Crystal & Case & Method & Remark & Result \\
\hline
rutile TiO2 with 2 La for Ti and 1 Mo for Ti in 8 formula units & lowest arrangement found, stress-free, space group P1, the ideal rutile cell's axes a ≤ b & r2SCAN+rVV10 & this method missed its lab check; the rutile cell is partly reconstructed; the cell is polar, so this may be a frozen ferroelectric's response; undoped rutile TiO2 comes out much too soft & soft-mode frequency along a 70 cm-1; soft-mode frequency along b 70 cm-1; soft-mode frequency along c 262 cm-1; soft-mode share of the ionic permittivity along a 0.24; soft-mode share of the ionic permittivity along b 0.15; soft-mode share of the ionic permittivity along c 0.08 \\
hydroxylated monoclinic ZrO2(-111) with 4.5 bridging OH nm⁻² & reaction O-H* + Hf(NMe2)4 → O-Hf(NMe2)3* + HNMe2 (Hf(NMe2)4 = tetrakis(dimethylamido)hafnium) at a full inhibitor layer of aniline (bound by aniline + OH* → C6H6N* + H2O; 2.3 per nm²), surface cell area 1.33 nm², p = 10 Pa & transition-state theory on optB88-vdW//r2SCAN+rVV10 & not checked against measurements; from a constrained structure, not a true saddle; the top may be a constrained point on the way into the layer; with estimated vibrations & Arrhenius activation energy of the reaction from the adsorbed state (250 °C) 0.36 eV; log10 of the rate constant of the reaction from the adsorbed state in s⁻¹ (250 °C) 8.6; log10 of the reverse rate constant in s⁻¹ (250 °C) 11.1; log10 of the reaction probability per collision (250 °C) -0.2 \\
amorphous InGaZnO4 surface with 6.9 OH nm⁻² & etch step HBr(g) → Br (on 1 Ga) + H (on 1 O) (HBr splitting its H-Br bond, starting over Zn and O), 1.16 nm² surface cell & r2SCAN+rVV10 & one patch of a glass that a learned potential made; the surface is metastable, as it has a lower form & zero-point correction to the reaction energy (from the separated reactants to the product) 0.18 eV \\
Σ77 (645)[11-2] symmetric tilt grain boundary in fcc Ir & - & DFT (r2SCAN) & - & shortest Ir-Ir distance 2.50 Å \\
amorphous gallium-zinc oxide (5:1 Ga:Zn) & O atom (bonded to 2 Ga and 1 Zn; 3.34 Å from the defect) at interstitial H (charge +1; as a hydroxyl; nearest metals Ga at 2.3 Å, Ga at 2.4 Å, Ga at 2.5 Å, Ga at 2.5 Å and Ga at 3.1 Å) & DFT (r2SCAN) & such values missed their lab check; a learned potential made the glass & quadrupole coupling C_Q of ¹⁷O 5.20 MHz; field-gradient asymmetry η 0.68 \\
single K atom on a pristine 2D InSe sheet, one monolayer thick and freestanding & - & HSE06+rVV10 on r2SCAN+rVV10 geometries & not checked against measurements & barrier to pass through the sheet from where it lands 2.60 eV \\
[1-10] asymmetric tilt Σ3 (55-1)/(117) GB of Si (diamond structure) & - & DFT (r2SCAN) & may depend on the cell's size & radius of the largest interstitial hole, to the nearest nucleus 2.94 Å \\
clean Si0.75Ge0.25(001)-2×1 & reaction SiH3CH3(g) → SiH2CH3* + H* (dissociative adsorption) at the two atoms of one dimer (bare Si and bare Si), 2.41 nm² cell & RPBE//r2SCAN+rVV10 & r2SCAN+rVV10 missed its lab check on barriers; one random arrangement of the alloy & activation barrier (from the adsorbed state) 0.28 eV; transition-state energy (relative to the separated reactants) 0.32 eV; reverse barrier 1.92 eV; overall barrier (largest rise from any state to a later one) 0.32 eV \\